Calculated properties

compound & case & method & remark & ⁶⁷Zn quadrupole coupling constant (C_Q) [MHz] \\
\hline
InGaZnO$_4$ in the amorphous state & Zn atom (bonded to 4 O; 3.46 Å from the defect) at an O vacancy holding two H (charge +2; as one H on metal and a hydroxyl; the missing O was bonded to 3 In; nearest metals In at 2.0 Å, In at 2.1 Å, In at 2.3 Å, Zn at 3.1 Å and In at 3.2 Å) & LAK on r2SCAN geometries & such values missed their lab check; a learned potential made the glass & 24.3 \\